Within GGA-PBEsol, B2 ruthenium monoaluminide (+1.5% (110) biaxial strain, out-of-plane dimension fixed) is found to have a density of states within about 0.2 eV of the Fermi level of 0.814 states/eV per atom, a mean Fermi velocity of 5.470 10⁵ m/s, an energy relative to the unstrained cell of 9.331 meV/atom and a mean in-plane stress, positive in tension of 7.223 GPa.
Mn4Ni4BiSb3 [P-43m, No. 215] was studied in TM, where its density of states within about 0.4 eV of the Fermi level equals 0.272 states/eV per atom and its largest spin moment on one atom equals 3.718 μB.